Simulation summary

| compound | space group | theory | energy of formation [eV/atom] |
|---|---|---|---|
| CuPtNi2Al2 | Amm2, no. 38 | PET-OMat-S (machine-learned potential) | -0.52 |